Computed values

Formula  System  Functional  Result
polar orthorhombic (Pca21) Hf0.5Zr0.5O2 with Si on 6.25% of the cation sites  clamped to the polar phase's (001) plane at -1% biaxial strain, in its own lowest orientation, one quasi-random Hf15Zr15Si2O64 cell  r2SCAN+rVV10  effective coordination number of Si 5.3; mean bond length of Si 1.798 Å; effective coordination number of Hf 6.4; mean bond length of Hf 2.108 Å; effective coordination number of Zr 6.6; mean bond length of Zr 2.129 Å
HfO2 + 6.25 at.% Si (cation basis), orthorhombic Pbca, antipolar  clamped to the polar phase's (001) plane at +3% biaxial strain, in its own lowest orientation, one quasi-random Hf30Si2O64 cell  r2SCAN+rVV10  effective coordination number of Si 3.9; mean bond length of Si 1.679 Å; effective coordination number of Hf 6.6; mean bond length of Hf 2.148 Å; effective coordination number of O 3.1; mean bond length of O 2.088 Å
ZrO2 + 6.25 at.% Si (cation basis), orthorhombic Pbca, antipolar  clamped to the polar phase's (111) plane at 0% biaxial strain, in its own lowest orientation, one quasi-random Zr30Si2O64 cell  r2SCAN+rVV10  effective coordination number of Si 4.3; mean bond length of Si 1.724 Å; effective coordination number of Zr 6.7; mean bond length of Zr 2.148 Å; effective coordination number of O 3.1; mean bond length of O 2.093 Å
polar orthorhombic (Pca21) Hf0.5Zr0.5O2 with La on 12.5% of the cation sites, Si on 6.25% of the cation sites and compensating vacancies on 3.12% of the O sites  stress-free, one quasi-random Hf13Zr13La4Si2O62 cell  r2SCAN+rVV10  effective coordination number of Si 4.3; mean bond length of Si 1.690 Å; effective coordination number of O 2.9; mean bond length of O 2.078 Å